Calculated properties

tetragonal CdZnFe2Na4As4 in I-42m; DFT-PBE (remark: not the ground state; doubtful: it includes the strain energy of another functional's geometry); mixing enthalpy with respect to P-4m2 Na2FeZnAs2 and P-4m2 Na2FeCdAs2 1.215 meV atom⁻¹